Computed values

At the DFT (r2SCAN) level, GePt₅Sn₄Ta₄ (I4̄, tetragonal) shows a magnetization M of 0.00 μB/atom.

According to DFT (r2SCAN), HfTi4C4As (P-6m2) has a bulk modulus B0 of 215 GPa.